Within HSE06, a pair made of a B atom occupying a Si lattice site and the Li interstitial in alpha-quartz silicon(IV) oxide (space group P3₂21) (charge -1, spin 1/2, about C1 symmetry, nucleus: O with 2 Si at 1.59 to 1.66 Å, 1.66 Å from the atom with the most spin) (remark: this charge is never the stable one) is found to have a net p spin on the atom (in its PAW sphere) of 0.013 electrons.
Within r2SCAN with semicore states, a Ga atom (bonded to 5 O at 1.86 to 2.05 Å) in In-Ga-O in the amorphous phase (In:Ga at. ratio 1:2) (defect-free quenched configuration #5) (remark: such values missed their lab check; a learned potential made the glass) is found to have a quadrupole coupling C_Q of ⁷¹Ga of -21.6 MHz.
Within RPBE//rev-vdW-DF2, SiH2Cl adsorbed on Si-terminated IrSi(011) (axes b < a < c) precovered with 2.5 CH2CHCH2 per nm² (1.57 nm² surface supercell) (remark: the same calculation in rev-vdW-DF2 missed its lab check on clean surfaces) is found to have a formation energy (against SiH4(g), HCl(g) and H2(g)) of -1.39 eV and a change in adsorption energy from the clean surface (positive if weaker) of 0.26 eV.
Within HSE06 ΔSCF on r2SCAN+rVV10 geometries, a Si atom (in Cl5Si2; bonded to 3 Cl and Si) of the adsorbed product of the step O-H* + Si2Cl6 → O-Si(SiCl3)Cl2* + HCl (SiCl3 = trichlorosilyl) on GaN(0001) slab with a mixed top termination of 75% Ga–OH and 25% Ga–H₂O (adsorbed at an areal density of 0.95/nm²) (remark: its lab check passed, but had no case like this; the slab has an unscreened polarization field; the surface is metastable, as it has a lower form; the slab's own field lowers the top's lines by roughly 0.2 eV against the substrate's; the product may have lower forms) is found to have a core-level Si 2p3/2 binding energy (from the vacuum level of the adsorbate-free surface, calibrated to one measured line) of 107.63 eV.
Within r2SCAN+rVV10 on rescaled rev-vdW-DF2 geometries, inward diffusion of N at the stepped Rh(211) surface (the most weakly bound atom of an adsorbed layer of 5.6 N atoms/nm² (4 per cell), with the others left on the surface, from its most stable site up to 2.15 Å deep to that 2.15 to 4.3 Å deep) (remark: not checked against measurements; the slab may have a lower magnetic state; not the effective barrier, as the route passes a lower minimum that would trap the atom) is found to have an energy of the saddle point relative to the starting site (without zero-point energy) of 2.06 eV.
Within LAK on r2SCAN geometries, a Zn atom (bonded to 4 O at 1.90 to 2.02 Å) in In-Zn-O in the amorphous phase (In:Zn at. ratio 1:2) (defect-free quenched configuration #3) (remark: such values missed their lab check; a learned potential made the glass) is found to have a quadrupole coupling C_Q of ⁶⁷Zn of -10.6 MHz.
V_O near the amorphous-Al₂O₃/ZnO(11-20) interface (site in the amorphous Al₂O₃ film, 2.3 Å off interface 2, CN = 3 (Al)) was studied in HISS (remark: one site in one model; a nearby site is lower; a lower state of another sort isn't counted; not converged with the cell's size; a lower structure may be missing; the same calculation in HSE06 missed its lab check), where its effective correlation energy U (charge +1) equals 0.80 eV.
Anti-site disordering in dicobalt silicide (space group Pnma) (chemical long-range order 0.51 (1 ordered, 0 random), started with aligned moments, no lattice vibrations, averaged over all directions, both spin channels combined as parallel resistors) was studied in LDA + Kubo-Greenwood on PBEsol geometries (remark: not checked against measurements; may be somewhat high, as the method gives the perfect crystal a resistivity too; spin mixing could raise it; unreliable and perhaps mostly an artifact, as the method gives even the perfect crystal a sizable resistivity; the host has few or slow carriers, so it may be off severalfold; any ferromagnetism of this host is weak, and may not be real; a cell changed shape, which a film might not allow), where its residual resistivity equals 132 μΩ cm.
potassium interstitial close to the amorphous SiO₂/amorphous InGaZnO₄ interface (2.0 Å into the amorphous SiO2 from interface 2, bonded to 6 O at charge +1) was studied in HSE06 (remark: one site in one model; shallow levels aren't counted), where its stable charge across the gap of amorphous InGaZnO4 equals 1 e.
Within HSE06, a Ni atom occupying a B lattice site in c-boron nitride (charge -1, spin 1, about Cs symmetry, nucleus: B with 4 N at 1.49 to 1.59 Å, 2.56 Å from the atom with the most spin) is found to have a quadrupole coupling eQVzz/h of ¹¹B of -0.63 MHz, a field-gradient asymmetry η of 0.50, a net spin on the atom (in its Voronoi cell) of 0.006 electrons, a net s spin on the atom (in its PAW sphere) of 0.002 electrons and a net p spin on the atom (in its PAW sphere) of 0.003 electrons.
Within LAK on r2SCAN geometries, an O atom (bonded to 4 In; 3.14 Å from the defect) at an O vacancy holding two H (charge +2; as one H on metal and a hydroxyl; the missing O was bonded to 4 In; nearest metals In at 2.2 Å, In at 2.2 Å, In at 2.2 Å, In at 2.7 Å and In at 3.8 Å) in In-Ga-O in the amorphous phase (In:Ga at. ratio 3:1) (remark: such values missed their lab check; a learned potential made the glass; the sign means little, as η is near 1) is found to have a quadrupole coupling C_Q of ¹⁷O of 1.84 MHz.
Within LAK on r2SCAN geometries, an O atom (bonded to 2 In and 1 Ga; to 1 In and 2 Ga without the defect; 2.79 Å from the defect) at interstitial H (charge +1; as a hydroxyl; nearest metals In at 2.6 Å, In at 2.7 Å, In at 2.7 Å, Ga at 2.8 Å and In at 3.0 Å) in amorphous oxide with a metal composition of In:Ga:Zn = 3:2:1 (remark: such values missed their lab check; a learned potential made the glass) is found to have a quadrupole coupling C_Q of ¹⁷O of 4.48 MHz.
the gas-phase ligand exchange MoHCp(CO)3 + SiH3N(CH3)2 → Mo(N(CH3)2)Cp(CO)3 + SiH4 was studied in ωB97M-V//ωB97X-D3(BJ) (remark: not checked against measurements), where its reaction enthalpy at 298 K equals 124.8 kJ/mol, its Gibbs energy of reaction at 100 °C and 1 bar equals 138.3 kJ/mol, its Gibbs energy of reaction at 200 °C and 1 bar equals 142.1 kJ/mol, its Gibbs energy of reaction at 300 °C and 1 bar equals 145.9 kJ/mol and its Gibbs energy of reaction at 400 °C and 1 bar equals 149.7 kJ/mol.
Within optB88-vdW//rev-vdW-DF2, the reaction Ni(tmeda)Cl* + Al(C2H5)3Cl* → Ni(tmeda)(C2H5)Cl* + Al(C2H5)2Cl* on Al-terminated Ni2Al3(10-11) (tmeda: tetramethylethylenediamine) (remark: the same calculation in rev-vdW-DF2 missed its lab check; the path may rise further; only an estimate, as no saddle converged) is found to have an activation barrier from the separately adsorbed reactants of 1.10 eV.
Within r²SCAN, a pair made of a C atom occupying an As lattice site and a Ga antisite on the As site in zinc blende gallium monoarsenide (space group F-43m) (charge -1, Cs symmetry, local vibrational mode: the 2nd highest of 3) (remark: the structure may be metastable in r2SCAN; a nearby empty level may soften the modes too much; may depend on the cell's size and k-points) is found to have an isotope shift of the harmonic wavenumber (¹³C in place of ¹²C at the defect's C) of -20.7 cm-1.
Within r2SCAN+rVV10, an individual manganese atom adsorbed on the (111) surface of silver under an equibiaxial compressive strain of 1.5% (remark: this method missed its lab check on metal adatoms) is found to have an adsorption energy from the free atom (negative if bound) of -1.957 eV.
Within r²SCAN, a pair made of substitutional As and substitutional Sb in germanium-I (most stable configuration of each charge state) is found to have a relaxation volume (charge 0) of 14.7 Å³, a slope of the formation energy with tensile biaxial strain in the (001) plane (charge 0) of -86 meV/%, a slope of the formation energy with tensile strain under uniaxial stress along [110] (charge 0, minimum over orientations) of -62 meV/% and a slope of the formation energy with tensile strain under uniaxial stress along [110] (charge 0, maximum over orientations) of -22 meV/%.
A S antisite on the Zn site in zinc blende ZnS (total magnetic moment 0 μB for q = +2 and 1 μB for q = +1) was studied in r²SCAN (remark: the spin is unsure; one charge would lose its carrier to a band; such barriers missed their lab check, and real ones can be far lower), where its classical capture barrier from the configuration-coordinate curves (hole capture at charge +1) equals 0.33 eV and its Marcus capture barrier (hole capture at charge +1) equals 0.20 eV.
The Pd interstitial in Ta₂AlC (space group P6₃/mmc) was studied in RPBE on r2SCAN geometries (remark: not checked against measurements), where its solution energy (against bulk Pd) equals 0.37 eV.
Within transition-state theory on r2SCAN+rVV10, the reaction Zn-O + HF → Zn-F + H-O of one molecule with one Zn-O bond in amorphous Zn₂SiO₄ network (one typical site: 1.95 Å bond, attacked Zn with 4 O neighbors, leaving O with 1 Si and 2 Zn neighbors, angles to the bond 109° and 135°) (remark: not checked against measurements; a learned potential made the glass; other bonds change too; may be several orders of magnitude too high; the search is unsure in glasses with a metal; includes the molecule's move from another atom, where it may react more easily; rough, as the saddle's unstable mode wasn't resolved; the attacked bond doesn't fully break; a higher saddle may lie on the way; no tunnelling or back reaction) is found to have a log10 of the rate constant in s⁻¹ (once the molecule is beside the bond, 25 °C) of -4.5.
Within PW6B95-D3(BJ)//ωB97X-D3(BJ), the gas-phase reaction of Al(CH₃)₂Cl with (CH₃)₂NNH₂ to form Al(CH₃N(CH₃)NH)(CH₃)Cl by proton transfer and CH₄ elimination (remark: the same calculation in ωB97M-V missed its lab check on activation energies) is found to have an activation enthalpy at 298 K (from separated reactants, singlet path) of 10.0 kJ/mol.
Re diffusing by the vacancy mechanism in platinum dialuminide (space group Fm-3m) (Al-site substitutional–vacancy pair, vacancy also on the Al site) was studied in r²SCAN (remark: a structure wasn't relaxed in its final electronic state), where its Bader charge of Re (in the lowest state) equals -1.90 e, its magnetic moment of Re (in the lowest state) equals 0 μB, its relaxation volume (in the lowest state) equals -7.9 Å³, its shortest Re-Al distance (in the lowest state) equals 2.59 Å and its shortest Re-Pt distance (in the lowest state) equals 2.91 Å.
the Nb(CH₃)₃Cl₂* → Nb(CH₂)(CH₃)₂Cl₂* + H* step on Si-terminated NbSi₂(10-12) at a N(CH₃)₂ precoverage of 3.3 nm⁻² (1.53 nm² surface supercell) was studied in harmonic transition-state theory on r2SCAN+rVV10//rev-vdW-DF2 (remark: the same calculation in rev-vdW-DF2 missed its lab check on clean surfaces' barriers; the layer rearranges into a higher form than its reference, and a lower one may exist; the search may have missed a lower arrangement of the layer; may be too fast, as any rise to the separated fragments isn't counted), where its log10 of the forward rate constant in s⁻¹ (200 °C) equals 8.9, its log10 of the forward rate constant in s⁻¹ (300 °C) equals 9.7, its log10 of the forward rate constant in s⁻¹ (400 °C) equals 10.2 and its log10 of the reaction probability per collision from the gas (300 °C, if the layer doesn't block it) equals -4.5.
Within optB88-vdW//rev-vdW-DF2, the reaction AlH(Cp)* → AlH* + (Cp)* on Al/Ru-terminated RuAl(110) (remark: the same calculation in rev-vdW-DF2 missed its lab check; an adsorbate's ring lies on the surface, and has nearly left its metal) is found to have an activation barrier from the adsorbed reactant of 0.48 eV.